First-principles data

HSE06 on r2SCAN geometries gives an O atom (neighbours Zn at 1.94 Å (which has 4 O), In at 2.14 Å (5 O), In at 2.18 Å (6 O), In at 2.32 Å (4 O); 3.45 Å from the defect) at an O vacancy holding one H (charge -1; as H on metal; the missing O was bonded to 2 In and 2 Zn; nearest metals Zn at 1.5 Å, In at 1.7 Å, Zn at 2.1 Å, In at 2.5 Å and In at 3.5 Å) in amorphous In-Ga-Zn oxide (In:Ga:Zn = 2:1:3) (remark: such values missed their lab check; a learned potential made the glass; it may ionize in a larger cell; metals trap two of the electrons, and in HSE06 such forms are almost never as stable as charge +1; the sign means little, as η is near 1) an electric quadrupole coupling constant C_Q of the O-17 nucleus of 1.51 MHz and an asymmetry parameter η of the electric field gradient tensor of 0.87.

rev-vdW-DF2 gives the elementary step Hf(NH)F2* → HfF2* + NH* on HfN(100) with mixed Hf/N termination (remark: this method missed its lab check) an activation energy (Ea) relative to the adsorbed reactant state of 2.03 eV.

HSE gives a pair made of a C-for-O substitution and a Si-for-Al substitution in alpha-alumina (charge +1, spin 1, about C1 symmetry, nucleus: Al with 5 O at 1.81 to 1.99 Å and 1 C at 2.18 Å, 2.18 Å from the atom with the most spin) a ²⁷Al CQ of 4.44 MHz, a ηQ of 0.70, a local spin population from Voronoi analysis of 0.071 electrons, a spin-up minus spin-down s occupation in the atom's PAW sphere of 0.007 electrons, a net p-electron spin within the atom's projector augmented-wave sphere of 0.021 electrons and an integrated d spin density inside the atomic PAW sphere of 0.016 electrons.

harmonic transition-state theory on rev-vdW-DF2 predicts that the Zr(CH2)(CH3)–H bond-breaking step Zr(CH3)2* → Zr(CH2)(CH3)* + H* on Al-terminated D023-ZrAl3(110) (remark: this method missed its lab check on barriers; the barrier may be too low, as DFT didn't follow the whole path) has a log10 of the forward rate coefficient in s⁻¹ at 200 °C of 4.3, a log10 of the forward rate coefficient in s⁻¹ at 300 °C of 5.8, a log10 of the forward rate coefficient in s⁻¹ at 400 °C of 6.9 and a log10 of the reverse rate constant in s⁻¹ at 300 °C, per site at unit coverages of 6.2.